Simulation summary

Q: What does r²SCAN+rVV10 give for TlSbSe2 in P-1, no. 2?
A: The ΔH_f is -0.4 eV/atom.